Computed values

HSE06 predicts that tetragonal Au<sub>3</sub>InSb<sub>2</sub>(100) surface in I4/mmm, #139 (5.9 Å film) has a theoretical band-gap energy of 0.00 eV. In experiments on ZnGa2O4 (Fd-3m), a = 8.323 Å (spinel). HSE06 predicts that cubic spinel zinc gallium oxide has a cell parameter a of 8.336 Å. PBEsol predicts that orthorhombic HfPtPd<sub>2</sub> in Cmcm, #63 has a bulk modulus B of 220 GPa. HSE06 predicts that rhombohedral Mg<sub>2</sub>CdZnTe<sub>4</sub>(11-20) surface in R3m, #160 (11.2 Å film) has a CBM depth below vacuum of 3.29 eV.